| compound | symmetry | system | theory | highest spin moment of any atom [μ_B] |
|---|---|---|---|---|
| CuAl2-type CrSb2 | I4/mcm | (101) surface, 4.3 Å film | PBE | 3.715 |